DFT results

rhombohedral SnLa₂MgO₆ [R3̄], (112̄0) slab, thickness t = 8.5 Å | DFT-r2SCAN | electron affinity χ: 2.99 eV
monoclinic ZrBa₂Li₂S₅ [C2/m], (010) slab, thickness t = 8.0 Å | DFT-HSE06 | electron affinity χ: 2.41 eV